Simulation summary

hydroxylated m-HfO2(-111) with 2.3 terminal and 2.3 bridging OH groups per nm², gain peak (mostly the O-H stretch of hydrogen-bonded OH bonded to two Hf; the highest in wavenumber of 3 such) in the infrared difference spectrum (after less before, reacting groups only, field normal to the surface, 20 cm-1 line width) of the step (O)2HfCl2* + H2O → (O)2HfCl(OH)* + HCl (earlier: HfCl4 binds at O-H and loses Cl as HCl, then the grafted group loses Cl as HCl to another O-H), cell covering 1.3 square nanometres / r2SCAN+rVV10 (remark: such values missed their lab check in r2SCAN+rVV10; the product may have lower forms) / harmonic vibrational frequency 3641 1/cm
free-standing Hf0.5Zr0.5O2 slab (parent phase: polar orthorhombic Pca21, orientation: (100), cation layers: 6), polar axis: c, ordering: alternate Hf and Zr planes, adsorbate loading per face: 2 NH3 per 26 Å² / r2SCAN+rVV10 (remark: not checked against measurements) / ratio of mid-film to bulk polar displacement along the bulk polar direction 91 % / magnitude of the in-plane relative cation–anion displacement in the middle of the slab 0.263 Å / out-of-plane cation displacement relative to the anions at the slab centre (towards the positive face) 0.008 Å
amorphous oxide of In and Zn in the atomic ratio 1:1, In atom (neighbours O at 2.01, 2.07, 2.11 and 2.14 Å; nearest metal In at 3.14 Å; 2.53 Å from the defect) at an O vacancy (charge +1; the missing O was bonded to 3 In and 1 Zn; nearest metals In at 2.1 Å, In at 2.5 Å, Zn at 2.6 Å, In at 2.9 Å and Zn at 3.4 Å) / r2SCAN (remark: not checked against measurements; a learned potential made the glass; it may ionize in a larger cell; this method's Ga and In couplings were 30 to 70% too small in two measured radicals; the isotropic part lacks core polarization; this form is never the stable one in HSE06) / isotropic part of the ¹¹⁵In hyperfine tensor 259 MHz / principal value of A(¹¹⁵In) with the smallest magnitude 243 MHz / ¹¹⁵In hyperfine coupling tensor principal component (intermediate in magnitude) 247 MHz / largest-magnitude principal value of the ¹¹⁵In hyperfine tensor 286 MHz
amorphous oxide of In and Ga in the atomic ratio 1:1, In atom (bonded to 5 O at 2.05 to 2.22 Å), pristine, quenched model 4 / LAK on r2SCAN geometries (remark: such values missed their lab check, which had only other elements; a learned potential made the glass) / ¹¹⁵In quadrupolar coupling constant C_Q 234 MHz
amorphous InGaZnO4 (cooled at 270 K/ps), O atom (bonded to 2 In and 2 Zn; to 2 In and 1 Zn without the defect; 2.73 Å from the defect) at an O vacancy holding one H (charge -1; as H on metal; the missing O was bonded to 1 In, 1 Ga and 1 Zn; nearest metals Zn at 1.6 Å, In at 2.0 Å, Ga at 2.5 Å, Zn at 3.1 Å and Zn at 3.5 Å) / r2SCAN (remark: not checked against measurements; a learned potential made the glass; it may ionize in a larger cell; metals trap two of the electrons, and in HSE06 such forms are almost never as stable as charge +1; includes a lasting rearrangement of the glass; without the cell's charged background, about 0.2 eV higher per unit of positive charge; with the core hole its sign may differ) / initial-state chemical shift of the O 1s binding energy from its mean in the defect-free film 0.11 eV / defect-induced initial-state shift in the O 1s binding energy of the same atom 0.31 eV
Si(100)-(2×1):H with one H bonded to each Si of every dimer, band of the twist of CH2 bonded to C and N (3 modes per cell) at the reacting site after the step Si-H* + Hf(NEtMe)4 → Si-Hf(NEtMe)3* + HNEtMe, cell covering 1.2 square nanometres / rev-vdW-DF2 (remark: the product may have lower forms) / intensity-weighted mean harmonic frequency 1291 1/cm
a-SiO2 (4.1 OH/nm²), reaction O-H* + Hf(MeCp)2Me(OMe) → O-Hf(MeCp)2(OMe)* + CH4 (Hf(MeCp)2Me(OMe) = methoxo(methyl)bis(methylcyclopentadienyl)hafnium) at a full inhibitor layer of trimethoxy(propyl)silane (bound by Si(nPr)(OMe)3 + H* → SiC5H13O2* + CH4O; 2.8 per nm²), cell footprint 1.45 nm² / rev-vdW-DF2//r2SCAN+rVV10 (remark: not checked against measurements; a structure isn't fully relaxed; from a constrained structure, not a true saddle; one patch of a glass that a learned potential made; the slab has a lower form) / ΔE_TS (vs. separated reactants) 3.82 eV / barrier height measured from the adsorbed state 4.48 eV / inhibitor-induced shift in transition-state energy (inhibited minus uninhibited surface, each at its best site) 4.54 eV
Pca2_1 ZrO2:(Gd,Ga) with 3.12% Gd and 3.12% Ga on the cation sublattice and 1.56% charge-compensating V_O on the O sublattice, no applied stress, one SQS realization with cell contents Zr30GdGaO63 / PBEsol (remark: not checked against measurements) / arithmetic mean of the Voigt and Reuss bulk moduli 202 GPa / Hill shear modulus, G_H 91 GPa
fluorinated (10-10)-oriented wurtzite ZnO, fluorine areal density 11.9×10¹⁴ cm⁻², reaction Zn(Me2amd)* + F* → Zn vacancy + ZnF(Me2amd)(g) (Me2amd = N,N'-dimethylacetamidinate) at a top Zn atom (originally bonded to 4 F and 1 O), simulation cell with a 1.34 nm² cross-section parallel to the surface / RPBE//r2SCAN+rVV10 (remark: not checked against measurements; the surface is metastable, as it has a lower form) / energy cost of releasing the etch product from the surface into the gas phase 0.95 eV
clean Pt(111), C atom (in C5MoO5; bonded to O and Mo, and to Pt of the surface; one of 3 alike) of the adsorbed product of the step Mo(CO)6 → Mo(CO)5* + CO*, coverage = 0.94/nm2 / r2SCAN ΔSCF on r2SCAN+rVV10 geometries (remark: its lab check passed, but had no case like this; the program warned about the relaxation's electronic state; the product may have lower forms) / C 1s core-level binding energy relative to E_F (calibrated against one experimental peak) 285.42 eV
reaction CH3NH2* → CH3* + NH2* on Si/Ti-terminated C54-TiSi2(131) (axes a < b < c) / optB88-vdW//rev-vdW-DF2 (remark: not checked against measurements) / ΔE_rxn (species adsorbed separately) -0.40 eV
amorphous Al2O3 with 7.2 OH per nm², WCl5 adsorbed on a full inhibitor layer of acetic acid (bound by AcOH + OH* → C2H3O2* + H2O; 5.4 per nm²), less one molecule per cell,, 1.11 nm² cell, gas at 10 Pa / transition-state theory on r2SCAN+rVV10 (remark: not checked against measurements; one patch of a glass that a learned potential made; the reference layer relaxed to a lower form; the slab has a lower form; with estimated vibrations) / log10 of the equilibrium site occupancy (fraction of sites) by the intact molecule at 400 °C, neglecting reactions -3.1
CrB-type AlZr / r2SCAN with spin–orbit coupling (remark: not checked against measurements) / product of bulk resistivity and electron mean free path for current along a, with constant mean free path 7.28 ×10⁻¹⁶ Ω m² / product of bulk resistivity and electron mean free path for current along b, with constant mean free path 22.3 ×10⁻¹⁶ Ω m² / ρλ along the c axis at constant λ 21.0 ×10⁻¹⁶ Ω m² / (ρ₀λ)_avg, average over transport directions, constant mean free path 13.0 ×10⁻¹⁶ Ω m²
model 2 of the a-SiO2/a-InGaZnO4 interface with a nearby O vacancy and added S, at a depth of 5.7 Å in amorphous SiO2 from interface 1 / HSE06 (remark: one site in one model; shallow levels aren't counted) / stable charge state at the VBM of amorphous InGaZnO4 1 e / defect charge state with the Fermi level at the conduction band edge of amorphous InGaZnO4 0.00 e
atomic H adsorbed on Ru(0001) precovered with 1.9 dmpd per nm², 1.59 nm² cell, dmpd: 2,4-dimethylpentadienyl / rev-vdW-DF2 / shortest interfacial H–Ru bond, adsorbate H to surface Ru 1.86 Å
Mo_Zr defect 4.3 Å beneath the Si-terminated (021) surface of ZrSi2, axes c < a < b / rev-vdW-DF2 (remark: this method missed its lab check on pure metals) / E_f(Mo_Zr) with respect to solid Mo and Zr 1.84 eV / segregation energy relative to the equivalent site 4.6 Å below the surface (negative if this site is favored) -0.04 eV
β-silicon nitride, Si_N, charge state -1, C1 symmetry, close to Cs / HSE06 at r2SCAN's lattice / average distance between the defect Si atom and 3 neighboring Si atoms 2.156 Å
cubic indium phosphide in F-43m, Co_In, defect charge -1, spin moment 3 μ_B, concentration 1·10²⁰ cm⁻³, neglecting scattering by free electrons and holes / PBEsol (partly with r2SCAN force constants) + T-matrix and Boltzmann transport (remark: the same calculation in r2SCAN missed its lab check on dopants that give free carriers; the defect's scattering is probably a little low; leaves out scattering by the defect's spin or reorientation) / κ_ph at 300 K for a 20 nm phonon-boundary scattering length 3.59 W/m·K / κ_ph at 300 K for a 100 nm phonon-boundary scattering length 7.97 W/m·K / κ_ph at 300 K for a 1000 nm phonon-boundary scattering length 17.1 W/m·K
reaction TiCp(NH)* → Ti(NH)* + (Cp)* on N/Ti-terminated TiN(100) / harmonic transition-state theory on r2SCAN+rVV10//rev-vdW-DF2 (remark: the same calculation in rev-vdW-DF2 missed its lab check on barriers; may include the slab's own magnetism) / log10 of the forward rate constant in s⁻¹ at 200 °C -8.2 / log10 of the forward rate constant in s⁻¹ at 300 °C -4.4 / log10 of the forward rate constant in s⁻¹ at 400 °C -1.7 / log₁₀(k_−1/s⁻¹), reverse step, per site with θ = 1 for each reacting adsorbate, T = 300 °C 12.6
clean Mo(110), MoCl5 adsorbed on a full inhibitor layer of trimethoxy(phenyl)silane (bound by SiPh(OMe)3 → SiC9H13O3* + ½ H2; 1.3 per nm²), at a gas pressure of 10 Pa, in a 1.54 nm² simulation cell / transition-state theory on rev-vdW-DF2//r2SCAN+rVV10 (remark: not checked against measurements; with estimated vibrations) / log10 of the equilibrium site occupancy (fraction of sites) by the intact molecule at 400 °C, neglecting reactions 0.0
cyclo[C(CH2CH3)(SiCl3)CHCHCHCH]* → cyclo[C(CH2CH3)(SiCl2)CHCHCHCH]* + Cl* on Ni-terminated δ-Ni2Si(100) (axes b < a < c) / rev-vdW-DF2 (remark: this method missed its lab check) / forward activation barrier from the adsorbed reactant 0.69 eV / transition-state level on the energy profile, with the gas-phase reactant as zero -1.33 eV
cyclo[CCHCHCHCH]/RuAl(100) adsorption system (Al-terminated surface) / rev-vdW-DF2 / Bader net charge Q_ads -1.53 e / adsorption-induced work function change at a coverage of one adsorbate per 1.07 nm² 0.31 eV / highest-frequency harmonic mode of the adsorbate 3117 1/cm
substitutional fluorine impurity (F_O) in amorphous In-Ga-Zn-O of composition In:Ga:Zn = 2:1:2, O site originally coordinated by Zn (1.98 Å) and two In (2.08 and 2.09 Å) / DD-PBE0 (remark: a learned potential made the glass; not checked against measurements; one site in one model) / energy of the oxygen vacancy filling reaction with half a molecule of F2 (defect charge 0 unfilled and +1 filled, Fermi level at the conduction band minimum, negative if favoured) -4.20 eV / energy of the oxygen vacancy filling reaction with half a molecule of F2 (defect charge +2 unfilled and +1 filled, Fermi level at the conduction band minimum, negative if favoured) -4.73 eV
the reaction Ir(Me-amd)(CO)* → Ir(CO)* + Me-amd* on Al/Ir-terminated IrAl(110), Me-amd: N,N'-dimethylacetamidinate / rev-vdW-DF2 / length of the breaking Ir-N bond in the transition state 2.89 Å / ν_imag of the transition state (magnitude, slab frozen) 136 1/cm / transition-state net Bader charge of the adsorbate -1.40 e / ZPE difference between transition state and initial state -0.02 eV
gas-phase reaction Ru(C2H4)(CO)4 → Ru(C2H4)(CO)3 + CO / ωB97M(2)//PBE0-D3(BJ) (remark: this method missed its lab check) / DH_298 (bond dissociation enthalpy) 150.7 kJ/mol
P21/c Hf0.5Zr0.5O2, in-plane lattice fixed to the polar phase's (001) plane at -1% biaxial strain, most stable orientation of this phase, one Hf16Zr16O64 special quasirandom structure / r2SCAN+rVV10 / monoclinic angle 98.3 degrees / cell volume normalised by the number of cation sites 34.01 Å³ / mean biaxial stress (tension positive) -5.2 GPa
MoSi2 deposition via MoI4(g) + 6 SiH3Cl(g) → MoSi2(s) + SiI4(g) + 3 SiCl2(g) + 9 H2(g) / CCSD(T) with measured sublimation enthalpies and rev-vdW-DF2's formation energy of the solid / ΔH_298K for the reaction -0.07 eV
pristine Si0.5Ge0.5(100) with tilted dimers in a p(2×2) arrangement, reaction Ge2H6 → GeH2(GeH3)* + H*, cell footprint 1.22 nm² / HSE06-D3(BJ)//r2SCAN+rVV10 (remark: not checked against measurements; one random arrangement of the alloy) / reaction energy with the products still adsorbed, referenced to the separated reactants -2.26 eV
transfer of CH2CHCH from adsorbed Ni(CH2CHCH) to the Ni(111) surface, leaving a Ni adatom / harmonic transition-state theory on optB88-vdW//rev-vdW-DF2 (remark: the same calculation in rev-vdW-DF2 missed its lab check on barriers) / log10 of the forward rate constant in s⁻¹ at 200 °C 9.2 / log10 of the forward rate constant in s⁻¹ at 300 °C 9.7 / log10 of the forward rate constant in s⁻¹ at 400 °C 10.1 / log₁₀(k_−1/s⁻¹), reverse step, per site with θ = 1 for each reacting adsorbate, T = 300 °C 11.1
Ta in Im-3m, Sn on Ta's site at the coherent twin boundary on (112), after sliding sideways from the ideal structure / PBEsol on r2SCAN geometries (remark: not checked against measurements) / E_seg at the site nearest the fault plane, negative for binding -0.087 eV
Al(CH3)2* + WBr5* → Al(CH3)2Br* + WBr4* on W(110) / rev-vdW-DF2 (remark: this method missed its lab check; close to its periodic image, so may depend on the cell's size; only an estimate, as no saddle converged; a reactant or product has no intact minimum; the top lies below the separated reactants or products) / barrier height from the separately adsorbed reactants -0.27 eV
AlN (000-1) face covered with adsorbed hydrogen, reaction H* + H* → H2(g) (recombinative desorption) at two neighbouring top atoms (N-H and N-H), θ(H) = 3/4, in-plane cell area 1.00 nm² / RPBE//r2SCAN+rVV10 (remark: not checked against measurements) / ΔE_rxn (separated products) 4.52 eV